Computed values

Within r2SCAN, a BaSr2TiO5(012) slab (Immm) (terminated by Sr over BaTiO5) is found to have a filled surface states above valence top of 0.56 eV and a tensile surface stress averaged over directions of 1.2 N/m.
Within r2SCAN, the (013) surface of CaFeOSe (Pnma) (ending in O over Fe) is found to have a filled surface states above valence top of 0.27 eV and a tensile surface stress averaged over directions of 0.4 N/m.
a Ca2GaRuO6(10-1) slab (P2_1/c) (terminated by a half layer of O over a half layer of O and O) was studied in r2SCAN, where its filled surface states above valence top equals 0.76 eV and its tensile surface stress averaged over directions equals 1.2 N/m.
Within r²SCAN+rVV10, a BaSeF(111) slab (C2/m) (terminated by Se over F) is found to have a filled surface states above valence top of 0.20 eV and a tensile surface stress averaged over directions of 1.0 N/m.
The (01-12) surface plane of scandium carbodiimide (Sc2(CN2)3) (R-3c) (terminated by N over C) was studied in r2SCAN, where its filled surface states above valence top equals 0.36 eV and its tensile surface stress averaged over directions equals 0.0 N/m.
a Zn3InGaO6(11-20) slab (R3m) (terminated by Zn3InGaO6 over Zn3InGaO6) was studied in r2SCAN, where its filled surface states above valence top equals 0.16 eV and its tensile surface stress averaged over directions equals 0.6 N/m.
a CuMg2(PO4)2(011) slab (P-1) (terminated by Mg over O) was studied in r2SCAN, where its filled surface states above valence top equals 0.38 eV and its tensile surface stress averaged over directions equals -1.8 N/m.
a HfVO4(001) slab (C2/m) (terminated by O over O and HfV) was studied in r²SCAN+U, where its filled surface states above valence top equals 0.34 eV and its tensile surface stress averaged over directions equals 0.9 N/m.
Within r2SCAN, a Ca3Ga3SbSi2O14(10-10) slab (P321) (terminated by O over Ca) is found to have a filled surface states above valence top of 1.36 eV and a tensile surface stress averaged over directions of -0.9 N/m.
a CaPdF6(01-12) slab (R-3) (terminated by F over 2 F) was studied in r2SCAN, where its filled surface states above valence top equals 0.31 eV and its tensile surface stress averaged over directions equals 0.3 N/m.
Within r2SCAN, the (001) surface plane of C2S (Ca2SiO4) (P2_1/c) (terminated by O over 2 Ca) is found to have a filled surface states above valence top of 0.88 eV, an empty surface states below conduction bottom of 0.70 eV and a tensile surface stress averaged over directions of 0.0 N/m.
Within r²SCAN+rVV10, the (001) surface of Sr3SbP (Pnma) (ending in 2 Sr over Sr) is found to have a filled surface states above valence top of 0.15 eV and a tensile surface stress averaged over directions of 0.2 N/m.
a γ-lithium orthothiophosphate(100) slab (terminated by Li over S) was studied in r2SCAN, where its filled surface states above valence top equals 0.46 eV and its tensile surface stress averaged over directions equals 0.7 N/m.
a 3R-YCuO2(01-15) slab (terminated by a half layer of YO2 over Cu) was studied in r2SCAN, where its filled surface states above valence top equals 0.53 eV, its empty surface states below conduction bottom equals 0.98 eV and its tensile surface stress averaged over directions equals 1.1 N/m.
a ZnAl2GeN4(101) slab (I-42m) (terminated by a half layer of Zn over N) was studied in r2SCAN, where its filled surface states above valence top equals 1.26 eV, its empty surface states below conduction bottom equals 1.06 eV and its tensile surface stress averaged over directions equals -0.7 N/m.
Within r2SCAN, the (010) surface plane of lanthanum magnesium titanate (La2MgTiO6) (P2_1/c) (terminated by 2 O over La) is found to have a filled surface states above valence top of 0.45 eV and a tensile surface stress averaged over directions of 0.9 N/m.
a BaGa4O7(10-11) slab (P6_3/m) (terminated by a half layer of O over Ba (out of BaO2), 2 O (out of BaO2), Ga, Ga, O, a half layer of O and Ga) was studied in r2SCAN, where its filled surface states above valence top equals 1.33 eV, its empty surface states below conduction bottom equals 0.17 eV and its tensile surface stress averaged over directions equals 0.9 N/m.
Within r²SCAN+rVV10, the (010) surface plane of silver tetraiodozincate (Ag2ZnI4) (Pmn2_1) (terminated by 2 I over Zn) is found to have a filled surface states above valence top of 0.43 eV and a tensile surface stress averaged over directions of 0.3 N/m.
Within r²SCAN+rVV10, a Na4Ge2Se5(100) slab (P-1) (terminated by a half layer of Na over Se and Na) is found to have a filled surface states above valence top of 0.20 eV and a tensile surface stress averaged over directions of 0.0 N/m.
a K2CaZr(C2O4)4·8H2O(100) slab (I-4) (terminated by O over O (out of 3 O), C, a half layer of H, C, 2 O (out of 3 O), O, 2 H, 2 O and O) was studied in r²SCAN+rVV10, where its filled surface states above valence top equals 0.86 eV, its empty surface states below conduction bottom equals 0.11 eV and its tensile surface stress averaged over directions equals 0.1 N/m.
Within r2SCAN, a Mg5Si2O8F2(10-2) slab (P2_1/c) (terminated by F over Mg) is found to have a filled surface states above valence top of 0.28 eV, an empty surface states below conduction bottom of 0.75 eV and a tensile surface stress averaged over directions of -0.3 N/m.
Within r2SCAN, a LaCuMnSe3(101) slab (P2_1/m) (terminated by Se over Mn) is found to have a filled surface states above valence top of 0.38 eV and a tensile surface stress averaged over directions of -0.6 N/m.
Within r²SCAN+rVV10, a Ba2MgHfSe5(010) slab (Cmc2_1) (terminated by a half layer of Se over Mg) is found to have a filled surface states above valence top of 1.07 eV and a tensile surface stress averaged over directions of 0.7 N/m.
Within r2SCAN, the (101) surface plane of cesium tellurate (Cs2TeO4) (Pnma) (terminated by 2 O over Cs) is found to have a filled surface states above valence top of 0.51 eV and a tensile surface stress averaged over directions of 0.0 N/m.